Formula, Case, Theory, Remark, Result
dissociation of adsorbed HCO into adsorbed CH and adsorbed O on the Ru/Si-terminated (110) surface of CsCl-type RuSi, -, harmonic transition-state theory on optB88-vdW//rev-vdW-DF2, the same calculation in rev-vdW-DF2 missed its lab check on barriers, "log10(k1/s⁻¹), forward step, T = 200 °C 2.5; log10(k1/s⁻¹), forward step, T = 300 °C 4.2; log10(k1/s⁻¹), forward step, T = 400 °C 5.5; log10 kb (s⁻¹ per site, unit coverages) at 300 °C 0.8"
V_O-2H complex in a-InGaZnO with In:Ga:Zn = 1:3:6, "EF − E_CBM = 0, vs. ½O2 and ½H2", DD-PBE0, a learned potential made the glass; not checked against measurements, σ of the defect formation energy E^f over all sampled sites for q = +2 0.19 eV; σ of the defect formation energy E^f over all sampled sites for q = 0 0.40 eV
Si(100)-(2×1) passivated with one H per dimer atom (two per dimer) at an adsorbed HCl coverage of 1.7 per nm², "reaction HCl(g) → HCl(surface, split or whole), in-plane supercell area: 1.18 nm2", r2SCAN+rVV10, "this method missed its lab check on metals; a rebuilt layer, which a real surface needn't reach", "integral reaction energy at this coverage, averaged from zero coverage -1.07 eV; average reaction energy from 0.8 per nm² to this coverage -1.08 eV"
wurtzite-structure ZnO with 16.7% of its cation sites occupied by Mg, "unstressed, one Zn40Mg8O48 SQS, +P to −P along the lowest unconstrained path located, 48 f.u. switched", r2SCAN+rVV10, -, volume per cation site at the transition state 23.91 Å^3; saddle-point c/a ratio 1.600; calculated bandgap energy (at the transition state) 1.63 eV
"aqueous SiH(GeH3)(OH)-GeH3 + HF reaction (Si–Ge cleavage, SiGe cluster model)", "explicit solvation by 3 further H2O, 1 mol dm⁻³ etchant, by an associative mechanism", LC-ωPBE-D3(BJ)/SMD//B3LYP-D4, this method missed its lab check; the change with temperature is unreliable; ωB97M-V's barriers for Ge and SiGe are far above those from measured etch rates, base-10 logarithm of the per-bond Eyring rate in s⁻¹ at 80 °C and an etchant concentration of 1 mol L⁻¹ -1.3
Al/Ir-terminated IrAl(110) with adsorbed CH3C(O)CHCCH, -, rev-vdW-DF2, -, q_ads (Bader) -1.64 e; work function shift on adsorption at 1 adsorbate per 1.02 nm² -0.94 eV; highest harmonic wavenumber of the adsorbate 3066 cm⁻¹
"freestanding (11-20)-oriented α-Al2O3 (corundum structure, R-3c) film 3 cation layers thick", "indices based on a 4.8 × 4.8 × 13.0 Å unit cell, bare surfaces", r2SCAN+rVV10, not checked against measurements; it may have no barrier to the lower form; only metastable, surface stress along the 5.12 Å cell edge (tensile positive) 0.32 N/m; surface stress perpendicular to the 5.12 Å cell edge (tensile positive) 3.23 N/m; magnitude of the shear component of the surface stress along the 5.12 Å axis 1.47 N/m
ZrO2 (polar orthorhombic Pca2₁) doped with Sm on 18.8% of the cation sublattice and charge-balanced by vacancies on 4.69% of O sites, "fully relaxed, single Zr26Sm6O61 SQS", r2SCAN+rVV10, the polar phase is strongly distorted, theoretical density 6.258 g cm⁻³; effective polar-mode frequency 254 cm⁻¹